{"formula": "GaAl4N5", "sg": "Imm2", "case": "uniaxially strained by +0.5% along [100]", "xc": "DFT-PBEsol", "calculated energy gap [eV]": 3.10}
{"formula": "BaPdAlSi2", "sg": "I-4m2", "xc": "DFT (r2SCAN)", "phonon-limited basal-plane resistivity at 300 K [μΩ-cm]": 29.73, "300 K lattice-scattering resistivity along c [μΩ-cm]": 57.39, "electron-phonon coupling strength λ": 0.507, "conduction-electron mean free path at 300 K [nm]": 6.428}
{"formula": "Au3AgZn2", "sg": "P4/mmm", "xc": "DFT (LDA)", "minimum optical phonon frequency ω_min at the Γ point (imaginary modes negative) [cm^-1]": 66.98}
{"formula": "Mg2Pd3Sb", "sg": "C2/m", "xc": "SOGGA11", "average DOS within approximately ±0.4 eV of the Fermi level [states/eV per atom]": 0.364}
{"formula": "L12 ZrAl3", "sg": "Pm-3m", "xc": "DFT (LDA)", "remark": "without LO-TO splitting", "maximum zone-center phonon frequency (no LO-TO splitting) [cm^-1]": 332}
{"formula": "BaIrGe", "sg": "P4/nmm", "case": "ε_biax = -1.5% in the (001) plane", "xc": "hybrid DFT (HSE06)", "average DOS within approximately ±0.2 eV of the Fermi level [states/eV per atom]": 0.529, "strain energy [meV per atom]": 5.598, "mean in-plane stress σ∥ (positive = tensile) [GPa]": -2.119}
{"formula": "Cd3Se2Te", "sg": "C2", "xc": "DFT-PBEsol", "remark": "without LO-TO splitting", "maximum zone-center phonon frequency (no LO-TO splitting) [cm^-1]": 194}
{"formula": "GeSn3O4", "sg": "Amm2", "xc": "r2SCAN+rVV10", "calculated lowest direct band-gap energy E_dir [eV]": 1.954}